{"compound": "LaAlUO6", "space_group": "P-31c, #163", "method": "r2SCAN", "electron effective mass [electron masses]": 39.00}
{"compound": "Nb3SI3Br3Cl", "space_group": "P3m1, #156", "method": "r²SCAN+rVV10", "electron effective mass [electron masses]": 2.40}
{"compound": "C14H15NO6", "space_group": "P-1", "method": "r²SCAN+rVV10", "electron effective mass [electron masses]": 40.00}
{"compound": "inverse spinel CuGa2O4", "space_group": "Imma", "method": "r2SCAN", "electron effective mass [electron masses]": 16.00}
{"compound": "Sr3Te2Se", "space_group": "P-3m1, #164", "method": "r²SCAN+rVV10", "electron effective mass [electron masses]": 0.37}
{"compound": "(C10H10N2)(C4O4)", "space_group": "P-1, #2", "method": "r²SCAN+rVV10", "electron effective mass [electron masses]": 14.00}
{"compound": "Zn3MnS4", "space_group": "P3m1, #156", "method": "r2SCAN", "electron effective mass [electron masses]": 4.50}
{"compound": "C16H6F10N2", "space_group": "P-1, #2", "method": "r²SCAN+rVV10", "electron effective mass [electron masses]": 11.00}
{"compound": "BaMo(PO4)2", "space_group": "C2/m", "method": "r²SCAN+U", "electron effective mass [electron masses]": 8.80}
{"compound": "CsMo(AsO4)2", "space_group": "P-1, #2", "method": "r²SCAN+U", "electron effective mass [electron masses]": 5.40}
{"compound": "CsNa2TaO4", "space_group": "I-42m, #121", "method": "r2SCAN", "electron effective mass [electron masses]": 0.55}
{"compound": "Rb2O2", "space_group": "Cmce, #64", "method": "r2SCAN", "electron effective mass [electron masses]": 1.20}